Calculated properties

SOGGA11 predicts that bcc wolfram has a density of states within about 0.4 eV of the Fermi level of 0.471 states/eV per atom.